Calculated properties

hexagonal cobalt carbodiimide [P6_3/mmc], neutral N-on-C antisite, 32-atom cell, from the pure elements by DFT (PBEsol) -> ΔEf 0.87 eV
Si3Ge2Sn [Pm], neutral Sn-on-Si antisite (site 3 of 6), 24-atom cell, from the pure elements by r2SCAN+SOC (remark: doubtful: it includes the strain energy of another functional's geometry) -> ΔEf 0.25 eV
rhombohedral Bi10Te3 [R-3m], neutral vacancy on the Bi sublattice (site 2 of 5), 52-atom cell, Bi-rich by r2SCAN meta-GGA (remark: doubtful: it includes the strain energy of another functional's geometry) -> ΔEf 1.52 eV
cubic MoNi7 [Fm-3m], neutral Mo-on-Ni antisite (next to 12 Ni), 32-atom cell, Ni-rich by r2SCAN meta-GGA -> ΔEf -1.16 eV
orthorhombic Mg3Au2Zn2 [Cmmm], neutral Au-on-Zn antisite, 28-atom cell, from the pure elements by HSE06 hybrid DFT (remark: doubtful: it includes the strain energy of another functional's geometry) -> ΔEf -0.81 eV
Mn5Co6Ge [Immm], neutral Ge-on-Mn antisite (site 2 of 3), 24-atom cell, from the pure elements by HSE06 hybrid DFT (remark: doubtful: it includes the strain energy of another functional's geometry) -> ΔEf -0.85 eV
Pd8AuSn2 [Immm], neutral Pd vacancy (next to 2 Au, 8 Pd and 2 Sn), 33-atom cell, from the pure elements by r2SCAN meta-GGA -> ΔEf 1.04 eV
orthorhombic TiAl2 [Pmmn], neutral Al-on-Ti antisite, 24-atom cell, Al-rich by TPSS (remark: doubtful: it includes the strain energy of another functional's geometry) -> ΔEf -0.47 eV